Computed values

C28H26Pb2 (P-1) | rVV10 (remark: doubtful: two programs disagree under rVV10) | electron effective mass 2.31 m_e
Y3Co7Pt2 (R-3m) | r²SCAN | heat of formation -0.3 eV atom⁻¹
K4 Ni1 Pd1 S4 (C2/m), -3.6% biaxial strain in the (001) plane, other dimensions held | MACE-MPA-0+D3(BJ) (machine-learned potential) | strain-induced change in total energy 15.83 meV per atom | average in-plane normal stress (+ tensile, − compressive) -3.337 GPa
Co1 Fe2 Mn3 (P2/m), -1.5% biaxial strain in the (010) plane, other dimensions held | SCAN+rVV10 | net spin moment 0.0 μB/atom
Nb1 O8 V1 Y2 (I-4m2), -0.5% biaxial strain in the (110) plane | PET-OMAD-S (machine-learned potential) | strain-induced change in total energy 0.386 meV per atom | average in-plane normal stress (+ tensile, − compressive) -0.898 GPa
H2 S1 Sr2 (P-3m1), +2.25% shear strain between [1-100] and [0001] | sX-LDA | theoretical lowest direct bandgap 3.480 eV | median energy of optical excitations 7.221 eV
calcium thioaluminate (CaAl2S4) (I422) | r²SCAN | heat of formation -1.6 eV atom⁻¹
Co2MnAl4 (I4mm) | PBEsol (remark: not the ground state; doubtful) | Debye temperature from elastic constants 515.6 K
C2 Ni1 O6 Pb1 (R-3m), at 2.5 GPa | M05-2X | largest atomic spin magnetic moment 1.815 μ_B
Al1 Ga2 In1 P4 (I-4) | r²SCAN | reciprocal of the direction-averaged inverse hole effective mass 0.267 m_e | Hill-averaged shear modulus GH 49.65 GPa | E_VRH 124.4 GPa | elastic constant C11 130.4 GPa | elastic constant C12 60.70 GPa
In3 Sc1 Zr2 (Cmmm), -1.2% biaxial strain in the (010) plane | PBEsol | density of states within about 0.2 eV of the Fermi energy 0.779 states/eV per atom | strain-induced change in total energy 3.088 meV per atom | average in-plane normal stress (+ tensile, − compressive) -1.909 GPa
Cd1 P1 S1 Sc1 (R3m) | r²SCAN | mean atomic volume 26 Å3/atom
CClN (Pmmn) | rVV10 | minimum optical phonon frequency ω_min at the Γ point (imaginary modes negative) 72.10 cm⁻¹
Mn3 Na1 O6 (C2/m) | PBEsol | mean atomic volume 12 Å3/atom
lanthanum yttrium oxide (LaYO3) (Imma), -1% biaxial strain in the (100) plane | PET-OMat-S (machine-learned potential) | mean atomic volume 16 Å3/atom
CaFeCoC2 (I-4m2) | r²SCAN | heat of formation -0.1 eV atom⁻¹
In3 Rh4 Sc1 (R-3m) | HSE06 (remark: without LO-TO splitting) | highest Γ-point phonon frequency 239 cm⁻¹
Hf1 Ta2 Zn3 (P4/mmm) | HSEsol | theoretical VBM–CBM gap 0.0 eV
Ga2Al2SbAs3 (P3m1) | mBJ | electron effective mass 0.17 m_e
Co1 In2 O6 Ti1 (R3) | r²SCAN | largest atomic spin magnetic moment 2.664 μ_B
Mo2 Nb1 O6 Ti1 (R3), on the lattice of TiVMo2O6 | r2SCAN-L | net spin moment 0.3 μB/atom
Hf1 Ni4 S4 (I-42m) | HSE06 | density of states within about 0.2 eV of the Fermi energy 0.575 states/eV per atom
CoSn4 (P4/nbm), -0.5% biaxial strain in the (001) plane | r²SCAN | mean atomic volume 23 Å3/atom
Au2SnSb (R-3m) | r²SCAN | mean atomic volume 23 Å3/atom